Hg2Cd2S3Se in P3m1, -1% (11-20) biaxial strain by r²SCAN → elastic strain energy 1.311 meV atom⁻¹, direction-averaged in-plane stress σ_ip (positive for tension) -0.707 GPa
Hf3TiSSe7, 2D form, biaxial in-plane strain ε = +4% by PBEsol (remark: doubtful) → elastic strain energy 30.38 meV atom⁻¹
HfTiO4 in P4/nbm, -2.4% biaxial strain in the (001) plane, other dimensions held by SevenNet-0 (machine-learned potential) → elastic strain energy 20.14 meV atom⁻¹, direction-averaged in-plane stress σ_ip (positive for tension) -13.33 GPa
Pb4S3Se in Pmmm, -1.2% (001) biaxial strain by PBEsol → elastic strain energy 2.714 meV atom⁻¹, direction-averaged in-plane stress σ_ip (positive for tension) -1.356 GPa
NaAg4Sb2 in R-3m, uniaxial strain ε = +3% along [1-100] by PET-OMat-S (machine-learned potential) → elastic strain energy 1.414 meV atom⁻¹, axial stress under uniaxial loading (tensile positive) 0.455 GPa
W2SeTe3 in P3m1, +2.4% biaxial strain in the (0001) plane by rVV10 → elastic strain energy 13.29 meV atom⁻¹, direction-averaged in-plane stress σ_ip (positive for tension) 3.398 GPa
PdNiGe2 in Pmn21, +1.5% biaxial strain in the (001) plane by SevenNet-l3i5 (machine-learned potential) → elastic strain energy 2.399 meV atom⁻¹, direction-averaged in-plane stress σ_ip (positive for tension) 1.694 GPa
Cr3FeSi4 in R3, +3.6% equibiaxial strain in (0001), other strain components zero by MACE-MPA-0 (machine-learned potential) → elastic strain energy 40.42 meV atom⁻¹, direction-averaged in-plane stress σ_ip (positive for tension) 13.74 GPa
Mg2ZnO3 in P-3m1, uniaxial strain ε = -3.6% along [0001] by SevenNet-l3i5+D3(BJ) (machine-learned potential) → elastic strain energy 9.508 meV atom⁻¹, axial stress under uniaxial loading (tensile positive) -8.764 GPa
Al4PAs3 in P-43m, -2% uniaxial strain along [001] by PBEsol → elastic strain energy 2.035 meV atom⁻¹, axial stress under uniaxial loading (tensile positive) -1.404 GPa
Ca4SnPbO8 in P2/m, -1% (100) biaxial strain by PBE → elastic strain energy 2.241 meV atom⁻¹, direction-averaged in-plane stress σ_ip (positive for tension) -2.343 GPa
TiTaNbCo9 in P4mm, +1.5% biaxial strain in the (110) plane by MACE-MPA-0 (machine-learned potential) → elastic strain energy 6.821 meV atom⁻¹, direction-averaged in-plane stress σ_ip (positive for tension) 5.971 GPa